PtPb₂ (space group Fm3̄m); MACE-MPA-0 (machine-learned potential); cell volume per atom 27 Å³/atom
Sc₃GaN (space group Pm3̄m); GGA-PBEsol; N(E) within ~0.2 eV of E_F 0.427 states/eV per atom; Voigt–Reuss–Hill shear modulus 93.45 GPa; E_VRH 222.6 GPa; single-crystal elastic constant C11 260.7 GPa; single-crystal elastic constant C12 49.62 GPa; single-crystal elastic constant C44 86.16 GPa
AgBi₃S₆ (space group P1̄), uniaxial strain ε = -1.6% along [010]; r²SCAN; length of lattice vector a 4.273 Å; b lattice parameter 6.841 Å; c 8.813 Å; ρ 6.211 g/cm³; average nearest-neighbour interatomic distance 2.573 Å; shortest center-to-vertex distance in the S coordination polyhedron 2.389 Å
ordered Mg₀.₈Zn₀.₂O (space group I4/m); rigid-ion Morse (force field); single-crystal elastic constant C44 108.5 GPa; ν_H 0.251; aggregate compressional wave velocity V_P 8.519 km s⁻¹; v_t (polycrystal) 4.915 km s⁻¹; Debye temperature from elastic wave velocities 769.0 K